Simulation summary

crystal, space group, case, method, remark, result
clean MgO(100), -, "ordered monolayer of the thiol C12H26S (R-SH → RS* + H*, R = dodecyl, H* on a surface anion)", optB88-vdW on rev-vdW-DF2 geometries, "this kind of calculation missed its lab check; at one density or more, protons moved, so the layer isn't quite the equation's product", "optimal packing density among 3.25, 3.79 and 4.55 (lowest energy per molecule) 4.55 molecules/nm²"
free-standing (111) slab of polar orthorhombic (Pca21) HfO₂ with 6 cation layers, -, "polar axis c, with 1 × (OH⁻ added on the positive face and H⁺ added on the negative face), doped with 1 Al for Hf and 1 interstitial H per 45 Å² cell, dopants in the outermost cation layer at the polarization's positive face", one-shot HSE06 on r2SCAN+rVV10 orbitals and geometries, not checked against measurements; sensitive to the arrangement of H; the k-mesh can miss a band edge, ionization energy at the positive polar face 7.66 eV; ionisation energy at the polarisation's negative face 6.95 eV; χ (P⁺ surface) 1.77 eV; electron affinity (EA) on the face with negative polarisation charge 1.07 eV; calculated bandgap (counting any surface states) 5.88 eV
rhombohedral Bi, R3̄m, "brittle cleavage parallel to the (101̄1) crystallographic plane, A7 lattice, split between adjacent planes of atoms spaced 2.01 Å apart", r2SCAN, -, rigid decohesion energy at an opening of 0.15 Å 0.021 J/m2; rigid decohesion energy at an opening of 0.3 Å 0.077 J/m2; rigid decohesion energy at an opening of 0.45 Å 0.156 J/m2; rigid decohesion energy at an opening of 0.6 Å 0.251 J/m2; rigid decohesion energy at an opening of 0.8 Å 0.385 J/m2; rigid decohesion energy at an opening of 1.05 Å 0.551 J/m2
CF₄* → CF₃* + F* on Co(0001), -, -, harmonic transition-state theory on optB88-vdW//rev-vdW-DF2, the same calculation in rev-vdW-DF2 missed its lab check on barriers, "log10(k_1/s⁻¹), forward step, T = 200 °C -1.8; log10(k_1/s⁻¹), forward step, T = 300 °C 0.9; log10(k_1/s⁻¹), forward step, T = 400 °C 2.7; log10 of the backward rate constant in site⁻¹ s⁻¹ at 300 °C and unit coverages -4.2; common logarithm of the reaction probability per molecule striking the surface from the gas at 300 °C -12.1"
CH₂CH(CH₂)O* → CH₂CH(CH)O* + H* on Ir(100), -, -, rev-vdW-DF2, -, "transition-state C–H bond length for the bond being broken 1.54 Å; ν_imag of the transition state (magnitude, slab frozen) 761 1/cm; Q_ads^TS (Bader, net) -0.59 e; zero-point energy contribution to the forward activation barrier -0.15 eV"
N on O's site near the interface of SiO2 on Si(001), -, "site in the amorphous SiO₂ film, 1.3 Å off interface 2, CN = 2 (Si)", r2SCAN, one site in one model; includes a wider rearrangement of the stack; the same calculation in HSE06 missed its lab check, effective Hubbard correlation energy U of the defect at charge 0 -0.71 eV
hafnon (HfSiO₄), -, "Ni_Hf defect, charge -1, spin 3/2, about Cs symmetry, nucleus: Ni with 6 O at 1.99 to 2.13 Å, part of the defect and with the most spin", HSE06, "transition-metal guests' couplings missed their lab check; much of the isotropic part may be the PAW potential's error; the orbital term is left out, and may be large", Fermi contact term for ⁶¹Ni 73.2 MHz
a-InGaZnO₄ surface at a coverage of 6.9 OH/nm², -, "band of the bend of OH bonded to Ga and In (the 2nd highest in wavenumber of 3 such; one mode per cell) at the reacting site after the step O-H* + AlMe3 → O-AlMe2* + CH4, cell area 1.2 nm²", r2SCAN+rVV10, "not checked against measurements; one small patch, and a learned potential made the glass; the product may have lower forms", "integrated IR absorption intensity per cell, polarised along the surface normal 29 km/mol"
amorphous oxide of In and Ga in the atomic ratio 1:5, -, "60 Ga atoms, defect-free, melt-quenched sample 3", HSE06 on r2SCAN geometries, such values missed their lab check; a learned potential made the glass, overall mean magnitude of the ⁷¹Ga NMR quadrupolar coupling C_Q 17.7 MHz; average absolute ⁷¹Ga NQCC (C_Q) across the 39 sites bonded to 4 O atoms 17.6 MHz; average absolute ⁷¹Ga NQCC (C_Q) across the 20 sites bonded to 5 O atoms 17.7 MHz
"InP:Pb (F-43m, [Pb] = 1.2×10²¹ cm⁻³, 6.25% of the In sublattice)", -, "regular array of uncharged dopant atoms, r2SCAN+rVV10-optimized cell of the undoped host, spin-orbit effects omitted", HSE06 on r2SCAN geometries, not checked against measurements; its carriers are neither clearly free nor bound; the conduction band edge is ill-defined, "energy shift upon doping of the lowest majority-spin level of the split conduction band minimum -0.693 eV; spectral weight of the lowest majority-spin level of the split conduction band minimum 54 %; doping-induced shift of the second-lowest sublevel of the split conduction band edge (majority spin) 0.437 eV; second-lowest split CB-edge level spectral weight, majority spin 44 %"
"the aqueous oxidation of the Ge-Si bond of Ge(OH)-Si at a corner of a ten-atom cage cut from silicon and capped with H, as on a (111) face, with Si elsewhere (a cluster model of SiGe) by HO2⁻", -, "3 further explicit waters, etchant at 1 mol/L, multistep oxidation", B3LYP-D4/C-PCM, this method missed its lab check; ωB97M-V's barriers for Ge and SiGe are far above those from measured etch rates, free energy rise between the two structures that determine the ωB97M-V barrier (25 °C) 13.5 kJ mol⁻¹
amorphous In-Ga-Zn oxide (In:Ga:Zn = 1:4:1), -, "O atom (bonded to 2 In, 1 Ga and 1 Zn; 3.67 Å from the defect) at interstitial H (charge -1; as a hydroxyl; nearest metals Zn at 2.7 Å, In at 2.7 Å, In at 3.1 Å, Zn at 3.2 Å and Ga at 3.3 Å)", HSE06 on r2SCAN geometries, "such values missed their lab check; a learned potential made the glass; metals trap two of the electrons, and in HSE06 such forms are almost never as stable as charge +1", C_Q(¹⁷O) -3.07 MHz